We ran PBEsol on half-Heusler HfNiSi (remark: without LO-TO splitting) and found that its maximum zone-center phonon frequency (no LO-TO splitting) is 310 cm-1.

We ran r2SCAN on C$_2$NbSi (space group P6$_3$mc, No. 186) (at 12 GPa) and found that its mean atomic volume is 12 Å³ per atom.

When Pt3SSe5 (space group P3m1) (+2% biaxial strain in the (0001) plane, other dimensions held) is calculated with optB88-vdW, the computed band-gap energy is 0.0 eV.

When LiLaRu2O6 (space group P4/mmm) is calculated with SevenNet-l3i5 (machine-learned potential), the ΔE$_f$ is -1.6 eV per atom.